Calculated properties

When CO2* → CO* + O* on Ni/Si-terminated NiSi(111) with 8.6 CO/nm² preadsorbed (A = 1.16 nm²) is calculated with harmonic transition-state theory on rev-vdW-DF2 (remark: this method missed its lab check on clean surfaces' barriers; the layer rearranges into a higher form than its reference, and a lower one may exist; the surface itself rearranges), the log10 kb (s⁻¹ per site, unit coverages) at 300 °C is 6.0.
We ran harmonic transition-state theory on optB88-vdW//rev-vdW-DF2 on the reaction Ru(PhEt)(chd)* → Ru(cyclo[CH2CHCHCHCHCH])(PhEt)* + H* on Ru(0001) (PhEt: ethylbenzene, chd: 1,3-cyclohexadiene) (remark: the same calculation in rev-vdW-DF2 missed its lab check on barriers; an adsorbate's ring lies on the surface, and has nearly left its metal) and found that its log10 kb (s⁻¹ per site, unit coverages) at 300 °C is -13.5.
When the dissociation of adsorbed H2 into 2 H adatoms on Rh(211) at an acetylacetonate coverage of 2.2 nm⁻² (1.78 nm² cell, acac: acetylacetonate) is calculated with harmonic transition-state theory on rev-vdW-DF2 (remark: this method missed its lab check on clean surfaces' barriers), the log10 kb (s⁻¹ per site, unit coverages) at 300 °C is 7.7 and the log10 γ (reaction probability per gas-phase collision with the surface, no blocking by the layer, 300 °C) is -0.2.